First-principles data

Task: estimate the r²SCAN result for ZnCd2S2Se [P3m1] (remark: doubtful: it includes the strain energy of another functional's geometry).
Answer: formation energy per atom -0.81 eV per atom